Simulation summary

According to GGA-PBEsol, a MgFeIr2(110) slab [No. 225] (6.4 Å film) has a magnetic moment of 0.81 Bohr magnetons per atom.
According to GGA-PBEsol, a (100)-oriented slab of CaMg2Cu4 (about 13 Å thick (on the ordered crystal's own axes)) has a density of electronic states g(E) within roughly 0.2 eV on either side of the Fermi level of 0.441 states/eV per atom.
At the HSE12 level, a CuIrS2(110) slab [No. 11] (12.2 Å film) shows a theoretical direct gap Eg,dir of 2.147 eV.
According to optB88-vdW, a neutral strontium-site vacancy (V_{Sr}) (next to 4 Au and 8 Ge) in Sr2AuGe3 [No. 69] (24-atom cell, from the pure elements) (remark: doubtful: it includes the strain energy of another functional's geometry) has an E_form of 3.08 eV.
At the mBEEF level, Sc2Au6In [No. 12] shows a density of electronic states g(E) within roughly 0.2 eV on either side of the Fermi level of 0.362 states/eV per atom.
According to r2SCAN+rVV10, Nb3VCr2Co2 [No. 107] (remark: doubtful: a missing or small moment may come from starting with too little spin, or none) has a cell volume per atom of 13.6 Å³ per atom.
According to MACE-MPA-0+D3(BJ) (machine-learned potential), phosphorus-site tellurium (Te_{P}) (site 1 of 2) in BaGe7P12 [No. 148] (1 in 24) has a substitution energy of 0.66 eV.
According to HISS, Nb3NiSe6 [P6322] (remark: not the ground state) has a largest single-site spin moment (m_max) of 1.498 Bohr magnetons.
At the HSE06 hybrid DFT level, a neutral titanium-site vacancy (V_{Ti}) (next to 3 C and 3 N) in ordered Hf0.5Ti1.5CN [No. 166] (32-atom cell) shows a density of electronic states g(E) within roughly 0.4 eV on either side of the Fermi level of 0.196 states/eV per atom.
According to r2SCAN+D3(BJ), selenium-site bromine (Br_{Se}) (site 1 of 8) in Hf3Ta2S2Se8 [No. 1] (1 in 16) has a density of electronic states g(E) within roughly 0.4 eV on either side of the Fermi level of 0.228 states/eV per atom.
According to SOGGA, Cu2HfS3 [No. 11] (remark: doubtful: it includes the strain energy of another functional's geometry) has an E_form of -0.88 eV atom⁻¹.
According to r2SCAN meta-GGA, an ordered In0.5Ga0.5P0.75As0.25(11-20) slab [No. 156] (8.0 Å film) has an electron affinity of 3.68 eV.
According to HSE06 hybrid DFT, copper-site silver (Ag_{Cu}) in CuHg2GaTe4 [No. 121] (1 in 4) has a theoretical widest gap in the density of states around EF of 0.552 eV and a theoretical energy gap between occupied and unoccupied states of 0.552 eV.
At the r2SCAN+SOC level, LaCu3Ga4 [P4/mmm] shows a density of electronic states g(E) within roughly 0.4 eV on either side of the Fermi level of 0.427 states/eV per atom.
At the DFT-LDA level, the neutral oxygen self-interstitial (O_{i}) in IrCoPbO6 [No. 149] (27-atom cell) shows a density of electronic states g(E) within roughly 0.4 eV on either side of the Fermi level of 0.705 states/eV per atom, a spin polarization near EF of -0.77 % and a largest single-site spin moment (m_max) of 0.099 Bohr magnetons.
According to r2SCAN meta-GGA, a LaAgCuGe2(100) slab [No. 119] (4.3 Å film) has a surface energy γ of 1.18 J/m2.
At the LDA+U level, CrOCl [No. 59] shows a largest single-site spin moment (m_max) of 2.907 Bohr magnetons.
According to HSE06 hybrid DFT, a Ru3Rh(100) slab [No. 44] (6.7 Å film) has a work function Φ of 4.53 eV.
According to HSE06 hybrid DFT, Bi2FeAlO6 [No. 148] (remark: not the ground state) has a theoretical widest gap in the density of states around EF of 2.781 eV, a theoretical energy gap between occupied and unoccupied states of 2.781 eV and a largest single-site spin moment (m_max) of 4.187 Bohr magnetons.
According to GGA-PBEsol, a ScZr2Rh4Zn(11-20) slab [No. 166] (6.7 Å film) has a density of electronic states g(E) within roughly 0.2 eV on either side of the Fermi level of 0.685 states/eV per atom.
According to PBEsol+SOC, Mn2FeCoAl2 [P4mm] has a density of electronic states g(E) within roughly 0.4 eV on either side of the Fermi level of 0.762 states/eV per atom, a largest single-site spin moment (m_max) of 2.095 Bohr magnetons and a maximum absolute m_orb over all atomic sites of 0.046 Bohr magnetons.
At the rev-vdW-DF2 level, Ba2Sr2Zn [No. 139] (remark: doubtful: it includes the strain energy of another functional's geometry) shows an E_form of -0.09 eV atom⁻¹.
According to PET-OMat-S (machine-learned potential), Mn3P [No. 63] (remark: not the ground state) has an E_form of -0.40 eV atom⁻¹.
At the GGA-PBEsol level, Cs2FeF6 [P-3m1] (remark: without LO-TO splitting) shows a top zone-centre optical mode of 540 cm^-1.